Simulation summary

## MoTaS2Se2 (P3m1, No. 156)
PBE+D3(BJ) results
enthalpy of formation: -0.88 eV/atom

## ordered GeS0.125Se0.5Te0.375 (Pm, No. 6), uniaxial [010] strain of +4.5%
rev-vdW-DF2 results
longest Ge–neighbour distance in the first coordination sphere: 3.086 Å
average transverse strain: -1.518 %

## ordered YIn0.5Ga2.5 (I4/mmm, No. 139)
MACE-MPA-0 (machine-learned potential) results
enthalpy of formation: -0.51 eV/atom

## AlBiO3 (I4/mcm, No. 140), P = 16 GPa
GGA-PBEsol results
volume per atom: 10.0 Å3/atom